DFT results

| Compound | Space group | System | Theory | Hole mass (harmonic mean over directions) [m_e] | Energy relative to the unstrained cell [meV/atom] | Mean in-plane stress, positive in tension [GPa] |
|---|---|---|---|---|---|---|
| cubic Ag$_{3}$CuI$_{4}$ | P$\bar{4}$3m, #215 | +1.6% isotropic strain within the (110) plane | GFN1-xTB (tight binding) | 0.851 | 2.940 | 0.873 |